## ScNiAl (space group P-62m)
DFT-r2SCAN results
enthalpy of formation: -0.6 eV per atom

## Nb4InC2S (space group P-6m2, No. 187)
DFT-r2SCAN results
CIELAB lightness L*: 74
a* value: 4
color parameter b*: -1
chroma C*: 4